Simulation summary

tetragonal SrPdZnGe2 (space group I-4m2), (1 0 0) surface plane, film thickness 6.4 Å by r²SCAN (remark: doubtful) → N(E) within ~0.2 eV of EF 0.451 states/eV per atom
orthorhombic Au3Zn13 (space group Amm2), neutral Au on the Zn site (AuZn) (site 4 of 7), cell size N_atoms = 32 by GGA-PBEsol (remark: doubtful) → N(E) within ~0.4 eV of EF 0.261 states/eV per atom
hexagonal WMoRu3Co3 (space group P-6m2), Fe dopant on a Ru site (FeRu), substitution level 1/9 by SG4 → N(E) within ~0.4 eV of EF 0.985 states/eV per atom
triclinic Li2ZnSiSeSTe2 (space group P1) by SOGGA (remark: doubtful) → me* 0.28 m0
orthorhombic Pb2CdTe3 (space group Immm), (0 0 1) surface plane, film thickness 19.9 Å by HSE → ionization potential 4.71 eV
orthorhombic Sr2Pt4Ga3As (space group C222), Co dopant on a Pt site (CoPt) (site 1 of 3), substitution level 1/12 by r2SCAN+rVV10 (remark: doubtful: the cells may differ in a second way, such as a distortion that only some of them made, so their differences needn't come from the stated change) → N(E) within ~0.4 eV of EF 0.388 states/eV per atom
cubic Sc4Si3 (space group I-43d), neutral missing Si atom (VSi), cell size N_atoms = 28 by BLYP → N(E) within ~0.4 eV of EF 0.766 states/eV per atom
Nb3Rh (space group Pm-3n), Sn substituting for Rh, 1 in 8 by TM → N(E) within ~0.4 eV of EF 0.922 states/eV per atom
Rh3Ni (space group Fmmm) by r²SCAN → longitudinal sound velocity vl (polycrystalline) 6.112 km/s, transverse elastic wave velocity in the polycrystal 3.391 km/s, Debye temperature (elastic) 477.5 K
tetragonal CaV2Ga4 (space group I4/mmm), (1 0 1) surface plane, film thickness 4.0 Å by PBEsol+DMFT → max. long-lived d moment (PM state) 0.350 μB, max. instantaneous d moment 1.851 μB, quasiparticle mass renormalisation 1.169
monoclinic Cd4Hg2S3Te3 (space group Cm) by HSE → lattice parameter a 22.88 angstrom, unit-cell parameter b 4.408 angstrom, unit cell dimension c 7.205 angstrom, density ρ 6.079 g/cc, mean nearest-neighbour (NN) spacing 2.619 angstrom, angle between the a and c axes of the conventional cell 90.03 degrees
orthorhombic TiAlCoCu2 (space group Cmcm) by MACE-MPA-0 (machine-learned potential) → B0 154 GPa
tetragonal Ba2Ag3Se2S2 (space group I4/mmm) by SevenNet-l3i5 (machine-learned potential) → formation enthalpy -0.95 eV/atom
V3S2, Ti dopant on a vanadium site (Ti_V) (13-fold site) in a sheet, x_Ti = 6.67% by WC → N(E) within ~0.4 eV of EF 0.737 states/eV per atom
tetragonal Be12Fe (space group I4/mmm), Ti dopant on a Fe site (TiFe), substitution level 1/4 by GGA-PBEsol → lattice parameter a 7.158 angstrom, unit cell dimension c 4.099 angstrom, mean distance between the dopant and its 20 nearest neighbours 2.618 angstrom, relative change in mean atomic volume 2.333 %
orthorhombic Sr2NiRu3Ge4 (space group C222) by GGA-PBEsol (remark: doubtful: it relaxed to a cell whose proportions differ from the given one's by over 8%) → N(E) within ~0.4 eV of EF 0.505 states/eV per atom, G_VRH 54.78 GPa, E_VRH 137.1 GPa, frequency of the highest optical mode at Γ in the computed cell 285.5 1/cm, ΔH_mix relative to SrRu2Ge2 (I4/mmm) and SrNi2Ge2 (I4/mmm) -9.027 meV per atom, VRH Poisson's ratio 0.251